Calculated properties

[DFT-PBEsol] ordered Mg₀.₂Cd₀.₄Hg₀.₄S (space group R3m, no. 160), at 8 GPa: hole eff. mass (directional harmonic avg.) = 0.229 m_e
[DFT (r2SCAN)] Ba2CdN2 (space group I4/mmm), +0.5% uniaxial strain along [110] (remark: doubtful): hole eff. mass (directional harmonic avg.) = 0.726 m_e
[DFT (LDA)] Al₂GeSe (space group I4̄2d, no. 122): hole eff. mass (directional harmonic avg.) = 0.520 m_e
[TASK] SnCaI₄ (space group C2/m, no. 12): hole eff. mass (directional harmonic avg.) = 0.675 m_e
[r²SCAN+D3(BJ)] C6H4FNO2 (space group P-1), at 1.5 GPa: hole eff. mass (directional harmonic avg.) = 3.297 m_e
[TASK] silver thioaluminate (space group P3m1, no. 156), +1.5% shear strain between [1-100] and [0001] (remark: doubtful): hole eff. mass (directional harmonic avg.) = 0.760 m_e
[r²SCAN+D4] Ag2Zn2AlGaSe6 (space group P1): hole eff. mass (directional harmonic avg.) = 0.887 m_e
[r²SCAN+D3(BJ)] C20H14S2 (space group P21/c), at 2 GPa: hole eff. mass (directional harmonic avg.) = 1.595 m_e
[DFT (r2SCAN)] C2H9N4Te4P (space group Cc): hole eff. mass (directional harmonic avg.) = 0.965 m_e
[mTASK] tin(II) oxide (space group Pmn2₁, no. 31), +4.5% shear strain between [100] and [001]: hole eff. mass (directional harmonic avg.) = 0.700 m_e
[rev-vdW-DF2] InGaO3 (space group Cmc21), +2% biaxial strain in the (010) plane, other dimensions held: hole eff. mass (directional harmonic avg.) = 1.670 m_e, E(ε) − E(0) = 8.052 meV per atom, average in-plane stress (tensile positive) = 5.257 GPa
[rMS-RPBEl] BaSb₃ (space group P2₁/c, no. 14): hole eff. mass (directional harmonic avg.) = 0.419 m_e, median photon energy of the optical transitions = 2.109 eV
[DFT-PBEsol] LiNa₂SbSe₄ (space group I4̄, no. 82) (remark: doubtful: it relaxed to a cell whose proportions differ from the given one's by over 8%): hole eff. mass (directional harmonic avg.) = 0.964 m_e, median photon energy of the optical transitions = 4.436 eV
[r²SCAN-L] Al₄SiC₄ (space group P6₃mc, no. 186), -3% biaxial strain in the (0001) plane, other dimensions held: hole eff. mass (directional harmonic avg.) = 1.087 m_e, E(ε) − E(0) = 34.29 meV per atom, average in-plane stress (tensile positive) = -17.28 GPa
[DFT (r2SCAN)] CaBAsO₅ (space group P3₁21, no. 152) (remark: doubtful): hole eff. mass (directional harmonic avg.) = 1.466 m_e
[DFT-PBEsol] ZnPb₂S₂Se (space group Cmc2₁, no. 36), -1.5% biaxial strain in the (001) plane: hole eff. mass (directional harmonic avg.) = 0.815 m_e, E(ε) − E(0) = 3.240 meV per atom, average in-plane stress (tensile positive) = -1.190 GPa
[DFT-PBEsol] Mg₄GeTeSe₄ (space group I4/m, no. 87): hole eff. mass (directional harmonic avg.) = 0.127 m_e
[mBJ] NbSn₂AlO₆ (space group Amm2, no. 38): hole eff. mass (directional harmonic avg.) = 0.620 m_e
[DFT (r2SCAN)] MgPbSn₄Se₆ (space group C2/m, no. 12) (remark: doubtful): hole eff. mass (directional harmonic avg.) = 0.163 m_e
[r²SCAN+rVV10] Pb₃STeSe (space group C2/m, no. 12) (remark: doubtful): hole eff. mass (directional harmonic avg.) = 0.134 m_e
[DFT (r2SCAN)] dialuminum triselenide (space group Pna2₁, no. 33): hole eff. mass (directional harmonic avg.) = 0.399 m_e
[AM05] Lu₂SSe₂ (space group Immm, no. 71), -2% uniaxial strain along [001]: hole eff. mass (directional harmonic avg.) = 0.326 m_e
[vdW-DF-cx] molybdenum(IV) selenide (space group P6̄m2, no. 187), at 2 GPa: hole eff. mass (directional harmonic avg.) = 0.989 m_e; vs experimental value: MoSe2 (phase not stated): hole mass = 0.75 m_e (monolayer, spin-resolved, heavier of two spin-split valence bands)
[DFT (LDA)] C₈H₁₂S₄ (space group P1̄, no. 2): hole eff. mass (directional harmonic avg.) = 2.033 m_e
[DFT (r2SCAN)] ZnLaMg₂As₃ (space group P6₃/mmc, no. 194): hole eff. mass (directional harmonic avg.) = 0.207 m_e
[r²SCAN+rVV10] r-BN (space group R3m), +1.5% shear strain between [1-100] and [11-20] (remark: doubtful): hole eff. mass (directional harmonic avg.) = 0.926 m_e
[WC] ordered Ga₀.₅Al₀.₅P₀.₅Sb₀.₅ (space group Pmc2₁, no. 26) (remark: doubtful: the gap is so narrow that the bands may be inverted): hole eff. mass (directional harmonic avg.) = 0.181 m_e
[PBEsol+D3(BJ)] 2H-silver aluminium oxide, +2.25% shear strain between [0001] and [11-20] (remark: doubtful): hole eff. mass (directional harmonic avg.) = 2.910 m_e
[DFT (LDA)] SnOsNbLi (space group F4̄3m, no. 216) (remark: doubtful: the gap is so narrow that the bands may be inverted): hole eff. mass (directional harmonic avg.) = 0.485 m_e
[DFT (r2SCAN)] Mg2ZrTiO6 (space group R3), -1.2% biaxial strain in the (11-20) plane (remark: doubtful): hole eff. mass (directional harmonic avg.) = 2.688 m_e
[hybrid DFT (HSE06)] Si₃H₁₂AlN (space group R3m, no. 160) (remark: doubtful): hole eff. mass (directional harmonic avg.) = 2.296 m_e
[mTASK] C₃H₉In (space group P4₂/n, no. 86), at 1.5 GPa (remark: doubtful): hole eff. mass (directional harmonic avg.) = 1.714 m_e